Simulation summary

r2SCAN ΔSCF on r2SCAN+rVV10 geometries run on bare θ-TaN(0001), ending in Ta, Cl atom (bonded to 3 Ta of the surface) of reacted SiMe3Cl (split into C2H6Si (on Ta), CH3 (on Ta) and Cl (on Ta)), coverage 1.12 per nm² (remark: its lab check passed, but had no case like this; the surface is metastable, as it has a lower form; other products may be lower) finished: Cl 2p3/2 binding energy (referenced to the Fermi level, calibrated to one measured line) = 199.70 eV
BEEF-vdW on rev-vdW-DF2 geometries run on pristine (100) facet of Cu, ordered monolayer of the phosphonic acid C6H6F9O3P (R-PO(OH)2 → RPO3H* + ½ H2, R = 1H,1H,2H,2H-perfluorohexyl) (remark: this kind of calculation missed its lab check) finished: molecular areal density of lowest energy per molecule (candidates 2.25, 2.63 and 3.16) = 3.16 molecules/nm²
r2SCAN meta-GGA run on amorphous indium zinc oxide with an atomic In:Zn ratio of 5:1, In atom (bonded to 6 O; 3.92 Å from the defect) at an O vacancy (charge 0; the missing O was bonded to 2 In and 2 Zn; nearest metals In at 1.6 Å, Zn at 1.9 Å, In at 2.2 Å, Zn at 2.7 Å and In at 3.8 Å) (remark: not checked against measurements; a learned potential made the glass; it may ionize in a larger cell; with the core hole its sign may differ) finished: initial-state In 1s core-level binding energy shift relative to the In average in the defect-free film = -0.57 eV, initial-state ΔBE(In 1s) vs. the same atom without the defect = 0.16 eV
RPBE-D3(0) on r2SCAN+rVV10 geometries run on single fluorine atom on a suspended single-layer 1H-MoS₂ membrane with one sulfur atom missing from its upper side (remark: r2SCAN+rVV10 missed the one such barrier measured; bonds of the sheet break open; the atom probably desorbs more easily than it passes; partly strain, at r2SCAN+rVV10's lattice constant) finished: translocation barrier from the upper-side landing site = 5.83 eV, Eb (from below, from the landing site) = 3.71 eV
ωB97M-V//ωB97X-D3(BJ) run on gaseous Ti(NMe2)2(O2CH), name: bis(dimethylamido)(formato)titanium (remark: not checked against measurements) finished: adiabatic ionization energy (AIE) = 6.12 eV
r2SCAN with a full core hole run on amorphous indium zinc oxide with an atomic In:Zn ratio of 1:2, O atom (of a hydroxyl; neighbours Zn at 1.96 Å (which has 5 O), Zn at 2.02 Å (4 O), Zn at 2.03 Å (4 O); H at 0.968 Å; 0.97 Å from the defect) at interstitial H (charge +1; as a hydroxyl; nearest metals Zn at 2.5 Å, Zn at 2.6 Å, Zn at 2.6 Å, Zn at 2.7 Å and Zn at 2.9 Å), 1 eV smearing, energy calibration from the experimental ZnO peak position (remark: such values missed their lab check; a learned potential made the glass) finished: O K-edge absorption threshold (taken at a cross-section of 0.25 Mb) = 533.69 eV, E_centroid (O K-edge XAS, 528–548 eV) = 539.90 eV, O K-edge XAS peak position (1st of 4 peaks) = 536.1 eV, O K-edge absorption peak energy (2nd of 4 peaks) = 538.6 eV, O K-edge XANES peak position (peak 3 of 4) = 544.2 eV, location of the 4th of 4 maxima in the O K-edge absorption cross-section = 546.2 eV
r2SCAN on HSE06 geometries run on rutile GeO2 (P42/mnm), Al on Ge's site next to Ga on Ge's site, charge 0, spin 1, about Cs symmetry, nucleus: Al with 6 O at 1.84 to 2.00 Å, part of the defect, 2.0 Å from the atom with the most spin finished: ²⁷Al nuclear quadrupole coupling constant (NQCC) = -4.16 MHz, N↑ − N↓ in the atom's Voronoi cell = -0.008 electrons
DFT-LDA run on Pca2₁ ZrO₂ with 12.5% Y on cation sites, compensated by vacancies on 3.12% of O sites, Zr₂₈Y₄O₆₂ SQS (one configuration), (001) film, in-plane strain 0% biaxial, single domain, long axis labelled 1, polarization axis labelled 3 with its sense taken from the fluorite parent (remark: not checked against measurements; a more distorted form of the stress-free polar phase is lower) finished: d33,f (clamped film, out-of-plane) = -2.48 pm/V
r2SCAN molecular dynamics run on free h-BN monolayer in vacuum, one impact of a neutral 50 eV Ar atom, incident at 75° from the normal, on a line that passes 1.94 Å from N at the top and 1.56 Å from B at the top, slab at 0 K, depths below the host's highest atom, negative above it (remark: one trajectory, not a mean) finished: projectile depth at 0.8 fs = -3.48 angstrom, projectile depth at 5 fs = -3.31 angstrom, projectile depth at 9.2 fs = -3.14 angstrom, projectile depth at 13.4 fs = -2.98 angstrom, projectile depth at 17.6 fs = -2.81 angstrom, projectile depth at 21.8 fs = -2.65 angstrom
optB86b-vdW on r2SCAN geometries run on V2AlC (P63/mmc), Y on Al's site (remark: not checked against measurements) finished: heat of solution of yttrium (references: bulk Y and bulk Al) = 2.07 eV
r2SCAN+rVV10 run on H/Ge(100)-(2×1) with H-Ge-Ge-H dimers, etch step (*Ge)Ge(OH)3 + H2O(g) + NH3(g) → *GeH + Ge(OH)4(g) + NH3(g) (H2O breaking the last Ge-Ge back bond, with NH3 as the proton's relay; once the site has reacted with 2 H2O), computational cell spanning 1.28 nm² in the surface plane (remark: its k-points omit Γ, so the gap may be too wide) finished: vacuum-aligned HOMO level of the starting slab = -4.89 eV, vacuum-aligned LUMO level of the starting slab = -3.40 eV
HISS run on ordinary Si–Si bond with additional Cl in the vicinity of the interface of SiO₂ with (001) silicon (model 3), 1.6 angstroms inside the silicon from interface 1 (remark: one site in one model; the passivant doesn't stay bonded at the defect; its depth differs with its charge; not checked against measurements) finished: energy required to remove Cl as a free atom with EF at the bottom of the Si conduction band = 1.79 eV
r2SCAN on HSE06 geometries run on 4H-silicon carbide (P6₃mc), Si-C pair (Si(C)–Cᵢ), 4H polytype, charge +1, spin 1/2, on the quasi-cubic site of C, about Cs symmetry, nucleus: Si with 4 C at 1.80 to 1.89 Å, 1.8 Å from the atom with the most spin (remark: this charge is never the stable one; the isotropic part lacks core polarization) finished: ²⁹Si isotropic hyperfine coupling constant = 25.6 MHz, ²⁹Si anisotropic hyperfine parameter b (with A∥ = a + 2b) = 1.00 MHz
TASK on r2SCAN geometries run on ZnO (space group P63mc) doped with 2.6×10²¹ cm⁻³ P (6.25% of the Zn sublattice), neutral dopants repeated periodically, r2SCAN lattice constants of the undoped host, site symmetry m (Cs), SOC neglected (remark: the same calculation in HSE06 missed its lab check; the mass is rough, as the band is strongly mixed) finished: electron optical effective mass = 0.648 m_0, ħω_p = 2.37 eV
RPBE//r2SCAN+rVV10 run on clean GaAs(111)B-2×2, reaction GaCl3(g) → GaCl2* + Cl* (dissociative adsorption) at two atoms of one trimer (bare As and bare As), 1.66 nm² cell (remark: r2SCAN+rVV10 missed its lab check on barriers) finished: activation energy with respect to the adsorbed reactant = 1.19 eV, TS energy vs. separated reactants = 1.22 eV, reverse barrier = 0.69 eV
HISS run on diamond cubic silicon, C-Fe pair (C(Si)–Feᵢ), total spin moment of 3 μB in the +1 charge state and 2 μB in the 0 charge state, with a metastable structure in the +1 charge state (remark: the pair isn't bound at some charges; this method missed its lab check) finished: (+/0) donor level above the valence band = 1.12 eV, donor ionization energy (+/0) = 0.30 eV
r2SCAN meta-GGA run on amorphous indium gallium oxide with an atomic In:Ga ratio of 2:1, O atom (bonded to 1 In and 2 Ga; 2.94 Å from the defect) at interstitial H (charge +1; as a hydroxyl; nearest metals In at 2.5 Å, Ga at 2.6 Å, In at 2.6 Å, Ga at 2.8 Å and In at 2.8 Å) (remark: not checked against measurements; a learned potential made the glass; without the cell's charged background, about 0.2 eV higher per unit of positive charge; with the core hole its sign may differ) finished: initial-state O 1s core-level binding energy shift relative to the O average in the defect-free film = 0.24 eV, initial-state ΔBE(O 1s) vs. the same atom without the defect = 0.21 eV
PBEsol on HSE06 geometries run on ZrSiO4 (I41/amd), Al on Si's site, charge 0, spin 1/2, about Cs symmetry, nucleus: Zr with 8 O at 2.07 to 2.30 Å, 2.22 Å from the atom with the most spin (remark: a lower, rearranged state exists; the sign means little, as η is near 1) finished: CQ(⁹¹Zr) = -19.1 MHz
HSE06 ΔSCF on r2SCAN+rVV10 geometries run on fluorinated (1̄11) surface of monoclinic HfO₂ with 18.3 F atoms per nm², N atom (bonded to 3 C, and to Hf of the surface) of intact adsorbed NMe3, coverage 0.76 × 10¹⁴ cm⁻² (remark: not checked against measurements; the surface is metastable, as it has a lower form; a bond of the surface opens) finished: core-level N 1s binding-energy shift (relative to N bonded to 3 C in gaseous NMe3) = 2.01 eV
ωB97M-V/SMD//B3LYP-D4 run on the aqueous cleavage of the Si-N bond of SiF3-NHSiH3 (a cluster model of silicon nitride) by F⁻, 6 further explicit waters, etchant at 1 mol/L, an alternative to the lowest path found, associative path (remark: this method missed its lab check; ωB97M-V's Si-N barriers are far below those from measured etch rates) finished: maximum Gibbs energy rise from the reactants or any minimum to a later transition state at 25 °C = 21.5 kJ mol⁻¹
r2SCAN-D4/SMD//B3LYP-D4 run on aqueous Ge-O scission with F⁻ as the etching species (Ge(OH)₃-OGe(OH)₃ cluster for GeO₂), with 2 extra explicit water molecules and 1 M etchant, via an associative route (remark: this method missed its lab check) finished: maximum Gibbs energy rise from the reactants or any minimum to a later transition state at 25 °C = 52.6 kJ mol⁻¹, decadic logarithm of the Eyring–Polanyi rate per bond in s⁻¹ at 25 °C with etchant at 1 mol dm⁻³ = 3.6
RPBE run on Mo substituted for Si at the coincidence interface of tetragonal MoSi₂(110) and the O-terminated α-quartz SiO₂(0001) surface, one antisite in an interface area of 1.59 nm², surface-cell ratio 9:7, relative rotation 19°, mismatch accommodated in SiO₂ (4.4%, 4%) (remark: not checked against measurements; an idealized interface, with no sites tried inside the SiO2; the partner has distorted) finished: solute segregation energy to the energetically preferred site from a substitutional site in bulk MoSi₂ (negative if bound) = -2.66 eV
optB88-vdW//rev-vdW-DF2 run on the reaction Rh(acac)(cod)* → Rh(cod)* + acac* on Rh(211) precovered with 11.2 B per nm², 1.78 nm² cell, acac: acetylacetonate, cod: 1,5-cyclooctadiene (remark: the same calculation in rev-vdW-DF2 missed its lab check on clean surfaces' barriers; the surface itself rearranges) finished: ETS − EIS, with the adsorbed reactant as initial state = 0.46 eV
DD-RSH-CAM run on zincblende zinc sulphide, La-for-Zn substitution (LaZn) (remark: this charge state isn't settled) finished: dNN(La–S) at q = +1 = 2.65 angstrom, La dopant offset from the lattice site at q = +1 = 0.28 angstrom, dNN(La–S) at q = 0 = 2.65 angstrom, La dopant offset from the lattice site at q = 0 = 0.79 angstrom
optB86b-vdW run on WSSe bilayer sliding from AbA BcB to AbA CaC stacking, lower layer Se-W-S and upper layer S-W-Se from the bottom, in-plane lattice strained -4% along both axes, site letters run upward, cations lowercase and anions uppercase (remark: not checked against measurements; sensitive to the choice of valence shells) finished: Frenkel-Kontorova shear soliton energy = 1.060 eV/nm, tensile domain-wall energy per unit length in the FK model = 1.660 eV/nm, Frenkel–Kontorova soliton width for a tensile wall = 7.62 nm
optB86b-vdW on r2SCAN geometries run on iridium monosilicide (IrSi) (Pnma), interstitial Cr (Crᵢ) (remark: not checked against measurements) finished: heat of solution of Cr from bulk chromium = 1.73 eV
RPBE//r2SCAN+rVV10 run on (100)-(2×1) Si₀.₅Ge₀.₅ with one F on each dimer atom, etch step (*Ge)2(*GeF)SiF → the surface without it + SiF2(g) (SiF2 leaving, with its neighbour's F), initial first coordination shell of one Si: F at 1.59 Å and Ge at 2.38, 2.39, 2.46 Å, in-plane cell area 1.22 nm² (remark: r2SCAN+rVV10 missed its lab check on desorption; for the first to leave a perfect terrace; one random arrangement of the alloy) finished: E_rxn to the isolated products = 1.63 eV
rev-vdW-DF2 run on (101)-oriented alpha-cristobalite SiO₂ with 4.9 Q3 Si-OH surface sites per nm², band of the Si-O stretch of O bonded to Si and W (mixed with the W-O stretch of O bonded to Si and W; one mode per cell) at the reacting site after the step O-SiMe3* + WF6 → O-WF5* + SiMe3F (earlier: SiMe3(NMe2) binds at O-H and loses NMe2 as HNMe2), cell covering 1.6 square nanometres (remark: not checked against measurements; the product may have lower forms) finished: IR band intensity per simulation cell (electric field along the surface normal) = 560 km/mol
G0W0@ωB97X-D3(BJ)//ωB97X-D3(BJ) run on gaseous HfCl(OMe)2, name: chlorodimethoxohafnium (remark: not checked against measurements) finished: EB of occupied level 1 (numbered from the HOMO, degenerate levels grouped) = 6.7 eV, EB of occupied level 2 (numbered from the HOMO, degenerate levels grouped) = 11.0 eV, EB of occupied level 3 (numbered from the HOMO, degenerate levels grouped) = 11.3 eV, EB of occupied level 4 (numbered from the HOMO, degenerate levels grouped) = 11.5 eV, EB of occupied level 5 (numbered from the HOMO, degenerate levels grouped) = 11.6 eV, EB of occupied level 6 (numbered from the HOMO, degenerate levels grouped) = 12.5 eV
PBE0-D3(BJ)//ωB97X-D3(BJ) run on gas-phase ligand exchange SiH₂Cl₂ + SiH₄ → SiH₃Cl + SiH₃Cl (remark: not checked against measurements) finished: Δ‡H at 298 K (singlet PES, referenced to separated reactants) = 159.6 kJ mol⁻¹
harmonic transition-state theory on RPBE//rev-vdW-DF2 run on SiCl₄* → SiCl₃* + Cl* over Ni-terminated δ-Ni₂Si(100) (axes b < a < c) in the presence of 13.4 Si per nm², 1.05 nm² of surface per periodic cell (remark: the saddle is mainly another motion than the bond's breaking; the reactant is unbound in this method, so this means little) finished: decadic logarithm of the forward rate coefficient in s⁻¹ at 200 °C = 3.8, decadic logarithm of the forward rate coefficient in s⁻¹ at 300 °C = 5.3, decadic logarithm of the forward rate coefficient in s⁻¹ at 400 °C = 6.3
PBEsol on HSE06 geometries run on wurtzite aluminum nitride (P6₃mc), S-Si pair (SN–SiAl), charge +1, spin 1/2, about Cs symmetry, nucleus: Al with 4 N at 1.89 to 1.93 Å, 3.28 Å from the atom with the most spin (remark: the isotropic part lacks core polarization) finished: ²⁷Al Fermi contact coupling A_iso = 65.6 MHz, b(²⁷Al) = (A∥ − A_iso)/2 = 2.45 MHz